Calculated properties

compound  space group  functional  median energy of the optical transitions [eV]
YInCl6  No. 15  PBEsol0  10.89
MgHg2S3  No. 9  GGA-PBEsol  4.298